Calculated properties

Crystal & System & Theory & Remark & Isotropic part of the ⁹³Nb hyperfine tensor [MHz] & Anisotropic hyperfine constant b of ⁹³Nb (A∥ = a + 2b) [MHz] \\
\hline
monoclinic ZrO$_{2}$ & complex of a substitutional niobium impurity at the zirconium site and a substitutional gallium impurity at the zirconium site, charge +1, spin 1/2, about C1 symmetry, nucleus: Nb with 7 O at 1.93 to 2.31 Å, part of the defect, 4.1 Å from the atom with the most spin & r2SCAN on HSE06 geometries & transition-metal guests' couplings missed their lab check; a lower, rearranged state exists; in a test radical the isotropic part was over 25% off the all-electron value & 0.64 & 0.34 \\